According to r2SCAN, the niobium chromium ruthenium boride Nb5CrRu10B4 in P4/m, no. 83 has a partial DOS of Nb 4d states at EF per eV and Nb atom of 0.40, a partial DOS of Cr 3d states at EF per eV and Cr atom of 1.01, a partial DOS of Ru 4d states at EF per eV and Ru atom of 0.24 and a partial DOS of B 2p states at EF per eV and B atom of 0.061.

According to r2SCAN, the titanium silicide Ti2Si in P63/mmc, no. 194 has a partial DOS of Ti 3d states at EF per eV and Ti atom of 0.15 and a partial DOS of Si 3p states at EF per eV and Si atom of 0.011.

According to r2SCAN, ScNiPdAl in F-43m has a partial DOS of Sc 3d states at EF per eV and Sc atom of 0.51, a partial DOS of Ni 3d states at EF per eV and Ni atom of 0.58, a partial DOS of Pd 4d states at EF per eV and Pd atom of 0.23 and a partial DOS of Al 3p states at EF per eV and Al atom of 0.45.

At the r2SCAN level, the Sc-Hf-Zr compound ScHf2Zr in Imm2, no. 44 shows a partial DOS of Sc 3d states at EF per eV and Sc atom of 0.53, a partial DOS of Hf 5d states at EF per eV and Hf atom of 0.62 and a partial DOS of Zr 4d states at EF per eV and Zr atom of 0.47.

At the r2SCAN level, the calcium yttrium gallium nitride CaY2GaN in P4/mmm, no. 123 shows a partial DOS of Ca 3d states at EF per eV and Ca atom of 0.054, a partial DOS of Y 4d states at EF per eV and Y atom of 0.13, a partial DOS of Ga 4s states at EF per eV and Ga atom of 0.002, a partial DOS of Ga 4p states at EF per eV and Ga atom of 0.050 and a partial DOS of N 2p states at EF per eV and N atom of 0.004.

At the r2SCAN level, the scandium palladium silicide Sc2Pd5Si3 in Cmc21, no. 36 shows a partial DOS of Sc 3d states at EF per eV and Sc atom of 0.76, a partial DOS of Pd 4d states at EF per eV and Pd atom of 0.23 and a partial DOS of Si 3p states at EF per eV and Si atom of 0.47.

At the r2SCAN level, In2MoTeO8 in Cmmm, no. 65 shows a partial DOS of In 5s states at EF per eV and In atom of 0.004, a partial DOS of In 5p states at EF per eV and In atom of 0.003, a partial DOS of Mo 4d states at EF per eV and Mo atom of 0.24, a partial DOS of Te 5s states at EF per eV and Te atom of 0.046, a partial DOS of Te 5p states at EF per eV and Te atom of 0.022 and a partial DOS of O 2p states at EF per eV and O atom of 0.015.

According to r2SCAN+rVV10, copper indium diselenide in P3m1, no. 156 has a partial DOS of Cu 3d states at EF per eV and Cu atom of 0.16, a partial DOS of In 5s states at EF per eV and In atom of 0.029, a partial DOS of In 5p states at EF per eV and In atom of 0.011 and a partial DOS of Se 4p states at EF per eV and Se atom of 0.10.

At the r2SCAN level, the strontium gold silicide Sr3AuSi2 in Pnma, no. 62 shows a partial DOS of Sr 4d states at EF per eV and Sr atom of 0.29, a partial DOS of Au 5d states at EF per eV and Au atom of 0.18 and a partial DOS of Si 3p states at EF per eV and Si atom of 0.88.

According to r2SCAN, Ta8Nb2Al in P-1 has a partial DOS of Ta 5d states at EF per eV and Ta atom of 1.03, a partial DOS of Nb 4d states at EF per eV and Nb atom of 0.92 and a partial DOS of Al 3p states at EF per eV and Al atom of 0.21.

According to r2SCAN+rVV10, the cesium neptunium tin telluride Cs3NpSn2Te6 in C2/m, no. 12 has a partial DOS of Np 6d states at EF per eV and Np atom of 0.19, a partial DOS of Np 5f states at EF per eV and Np atom of 0.59, a partial DOS of Sn 5s states at EF per eV and Sn atom of 0.52, a partial DOS of Sn 5p states at EF per eV and Sn atom of 0.025, a partial DOS of Te 5s states at EF per eV and Te atom of 0.005 and a partial DOS of Te 5p states at EF per eV and Te atom of 0.48.

At the r2SCAN level, the hafnium copper silicide Hf2CuSi in P21/m, no. 11 shows a partial DOS of Hf 5d states at EF per eV and Hf atom of 1.09, a partial DOS of Cu 3d states at EF per eV and Cu atom of 0.21 and a partial DOS of Si 3p states at EF per eV and Si atom of 0.19.

At the r2SCAN level, the lanthanum rhodium zinc phosphide La2Rh4ZnP3 in P-4m2, no. 115 shows a partial DOS of La 5d states at EF per eV and La atom of 0.54, a partial DOS of La 4f states at EF per eV and La atom of 0.077, a partial DOS of Rh 4d states at EF per eV and Rh atom of 0.64, a partial DOS of Zn 3d states at EF per eV and Zn atom of 0.013 and a partial DOS of P 3p states at EF per eV and P atom of 0.31.

According to r2SCAN, the La-Ni-Zn compound La2Ni9Zn in Cmmm, no. 65 has a partial DOS of La 5d states at EF per eV and La atom of 0.33, a partial DOS of La 4f states at EF per eV and La atom of 0.046, a partial DOS of Ni 3d states at EF per eV and Ni atom of 0.72 and a partial DOS of Zn 3d states at EF per eV and Zn atom of 0.018.

According to r2SCAN, MgZr6In in Pm-3 has a partial DOS of Zr 4d states at EF per eV and Zr atom of 0.47, a partial DOS of In 5s states at EF per eV and In atom of 0.026 and a partial DOS of In 5p states at EF per eV and In atom of 0.13.

At the r2SCAN level, ScIr6Si4 in P-6m2 shows a partial DOS of Sc 3d states at EF per eV and Sc atom of 0.23, a partial DOS of Ir 5d states at EF per eV and Ir atom of 0.35 and a partial DOS of Si 3p states at EF per eV and Si atom of 0.092.

At the r2SCAN level, Ca3Zn2Sn in Cmmm shows a partial DOS of Ca 3d states at EF per eV and Ca atom of 0.53, a partial DOS of Zn 3d states at EF per eV and Zn atom of 0.005, a partial DOS of Sn 5s states at EF per eV and Sn atom of 0.029 and a partial DOS of Sn 5p states at EF per eV and Sn atom of 0.39.

According to r2SCAN, the europium platinum indium silicide EuPt2InSi in P4/nmm, no. 129 has a partial DOS of Eu 5d states at EF per eV and Eu atom of 0.57, a partial DOS of Eu 4f states at EF per eV and Eu atom of 1.07, a partial DOS of Pt 5d states at EF per eV and Pt atom of 0.32, a partial DOS of In 5s states at EF per eV and In atom of 0.065, a partial DOS of In 5p states at EF per eV and In atom of 0.57 and a partial DOS of Si 3p states at EF per eV and Si atom of 0.43.

At the r2SCAN level, LaNiB4 in I4/mmm shows a partial DOS of La 5d states at EF per eV and La atom of 0.54, a partial DOS of La 4f states at EF per eV and La atom of 0.086, a partial DOS of Ni 3d states at EF per eV and Ni atom of 0.83 and a partial DOS of B 2p states at EF per eV and B atom of 0.19.

At the r2SCAN level, the yttrium gold tin silicide Y3Au4Sn2Si2 in Immm, no. 71 shows a partial DOS of Y 4d states at EF per eV and Y atom of 0.53, a partial DOS of Au 5d states at EF per eV and Au atom of 0.071, a partial DOS of Sn 5s states at EF per eV and Sn atom of 0.025, a partial DOS of Sn 5p states at EF per eV and Sn atom of 0.24 and a partial DOS of Si 3p states at EF per eV and Si atom of 0.093.

At the r2SCAN level, the lithium silver ruthenium oxide LiAg3Ru2O6 in C2/m, no. 12 shows a partial DOS of Ag 4d states at EF per eV and Ag atom of 0.009, a partial DOS of Ru 4d states at EF per eV and Ru atom of 0.49 and a partial DOS of O 2p states at EF per eV and O atom of 0.041.

According to r2SCAN, Th6TcIn2 in P-62m has a partial DOS of Th 6d states at EF per eV and Th atom of 0.70, a partial DOS of Th 5f states at EF per eV and Th atom of 0.23, a partial DOS of Tc 4d states at EF per eV and Tc atom of 0.34, a partial DOS of In 5s states at EF per eV and In atom of 0.066 and a partial DOS of In 5p states at EF per eV and In atom of 0.38.

At the r2SCAN level, the Ca-Al compound Ca7Al13 in P-3m1, no. 164 shows a partial DOS of Ca 3d states at EF per eV and Ca atom of 0.43 and a partial DOS of Al 3p states at EF per eV and Al atom of 0.34.

At the r2SCAN level, the vanadium gallium silicide V6GaSi in Pm-3, no. 200 shows a partial DOS of V 3d states at EF per eV and V atom of 1.18, a partial DOS of Ga 4s states at EF per eV and Ga atom of 0.018, a partial DOS of Ga 4p states at EF per eV and Ga atom of 0.25 and a partial DOS of Si 3p states at EF per eV and Si atom of 0.18.